At the r²SCAN level, HfTi3N5 in C2/m shows a volume of 10.2 A^3/atom.

According to r²SCAN, trigonal HfDyN2I in P3m1 has a crystallographic density Dx of 8.60 g cm⁻³ and an energy relative to competing phases of 98 meV per atom.

At the r²SCAN level, calcite-type AlBO3 in R-3c shows a crystallographic density Dx of 3.61 g cm⁻³, an energy relative to competing phases of 2 meV per atom and an atomisation energy per atom of 6.60 eV per atom.

According to GGA-PBEsol, a trigonal Po2Te3(10-10) slab in P3121 has an E_surf of 0.21 J/m2.

According to r2SCAN+rVV10, rhombohedral OsRuNaKO6 in R-3 has a formation energy from the elements of -1.44 eV per atom.

According to r²SCAN, an orthorhombic Ir2LaB2(010) slab in Fddd has a work function Φ of 3.98 eV.

At the phonons alone in r2SCAN, at 300 K level, tetragonal ScSiSe in P4/nmm (spin-orbit: if heavy) shows an intrinsic (phonon-limited) resistivity ρe-ph at T = 300 K (r²SCAN plus SOC correction, if any) of 23.98 μΩ·cm and an electron λ_mfp (300 K, r2SCAN, any SOC correction applied) of 6.9 nm.

According to r2SCAN+rVV10, a rhombohedral GeTe(0001) slab in R-3m has an E_surf of 0.15 J/m2.